Computed values

CdAs2 (space group Pna21)
functional: r2SCAN meta-GGA
effective mass of electrons: 0.18 m_e
experimental value: CdAs2 (I4122): electron mass 0.2 m_e

Sn2CuPd2Ni3 (space group Pm), fixed Ni3Au2CuSn2 cell
functional: r2SCAN meta-GGA
density of states within about 0.2 eV of the Fermi energy: 0.583 states/eV per atom

hollandite TiO2 (space group I4/m)
functional: HSE06 hybrid DFT
calculated bandgap energy: 4.15 eV
experimental value: TiO2 (anatase, I41/amd): band gap 3.2 eV (bulk value)

AgInTeS (space group I212121)
functional: HSE03
calculated bandgap energy: 0.95 eV